Computed values

Calculations on the (11-20) face of rhombohedral Ba$_{3}$As in R-3m, #166 (t$_{film}$ = 6.9 Å) with DFT-r2SCAN yield a work function φ of 2.37 eV. With DFT-PBEsol, we obtain for a neutral Ta vacancy in TaMoIr2Co4 in Amm2 (32-atom cell) (remark: doubtful: the cells may be in different spin or electronic states, so their differences needn't come from the stated change) a spin polarisation near the Fermi level of -9.36 % and a total spin magnetic moment of the cell of 3.681 μB. Calculations on the (11-20) face of rhombohedral CaPdAgZn in R3m, #160 (t$_{film}$ = 4.4 Å) with DFT-HSE06 yield a N(E) within ~0.2 eV of E$_{F}$ of 0.289 states/eV per atom. With SCAN, we obtain for the (11-20) face of hexagonal YH$_{2}$Cl in P6/mmm, #191 (t$_{film}$ = 15.2 Å) an IP of 4.80 eV. Calculations on $\mathrm{Yb_{i}}^{×}$ in orthorhombic CsYbCoS$_{3}$ in Cmcm, #63 (36-atom host supercell) with DFT-HSE06 (remark: doubtful; 4f moments left out) yield a total spin magnetic moment of the cell of 12 μB and a max. atomic spin moment m$_{s}$ of 2.523 μB. Calculations on $\mathrm{Fe_{Au}}$ in tetragonal Sr$_{2}$CoAuN in P4/mmm, #123 (site fraction 1/6) with DFT-r2SCAN (remark: doubtful) yield a spin polarisation near the Fermi level of 23.57 %, a total spin magnetic moment of the cell of 1.339 μB and a max. atomic spin moment m$_{s}$ of 3.174 μB. Calculations on the (111) surface of vacancy-ordered double perovskite Rb2ZrCl6 in Fm-3m (17.5 Å film) with BEEF-vdW yield an electron affinity of 3.49 eV. With r2SCAN+SOC, we obtain for RuAg2Zn5 in Fmmm (remark: doubtful) a N(E) within ~0.4 eV of E$_{F}$ of 0.346 states/eV per atom.